DFT results

HISS + one-dimensional multiphonon theory with HSE06 coupling run on wurtzite gallium mononitride, P–F defect pair (P_N–F_i), total magnetization (μB): 1 for q = +2, 0 for q = +1, metastable minimum for q = +1 (remark: it has rearranged away from the named sites; one charge is never the lowest (negative U); depends on where the coupling is taken; such values missed their lab check badly, and real capture can be far faster) finished: direct multiphonon capture cross-section at 300 K (hole capture at charge +1) = 1.3e-22 cm²
DD-r2SCAN + one-dimensional multiphonon theory with HSE06 coupling run on rutile titanium(IV) oxide, Rh-on-Ti substitution (Rh_Ti), net moment 2 μB in the +1 state and 1 μB in the 0 state, metastable atomic configuration in the +1 and 0 states (remark: depends on the cell's size; the host also self-traps holes; other routes probably dominate; such values missed their lab check badly, and real capture can be far faster) finished: direct multiphonon capture cross-section at 300 K (hole capture at charge 0) = 2.8e-17 cm²
HISS + one-dimensional multiphonon theory with HSE06 coupling run on monoclinic HfO2 in P21/c, Al on Hf's site next to a vacancy of O, on the O site with 4 Hf neighbours at a mean 2.20 Å, net spin 0 μB at charge -1 and 1 μB at charge -2 (remark: the pair isn't bound at some charges; such values missed their lab check badly, and real capture can be far faster) finished: direct multiphonon capture cross-section at 300 K (electron capture at charge -1) = 1.7e-18 cm²
DD-r2SCAN + one-dimensional multiphonon theory with HSE06 coupling run on indium gallium zinc oxide (InGaZnO4) in P2/m, no. 10, vacant In site (Va_In), ordered cation arrangement, at the In site with 6 O nearest neighbours, mean distance 2.19 Å, net magnetization 1 μB in charge state 0 and 2 μB in charge state -1, metastable structure in charge state 0 (remark: may be a broken-symmetry spin state; one charge is never the lowest (negative U); the carrier's state changes on the way, so the curve is extrapolated; from an extrapolated curve; such values missed their lab check badly, and real capture can be far faster) finished: direct multiphonon capture cross-section at 300 K (electron capture at charge 0) = 7.1e-20 cm²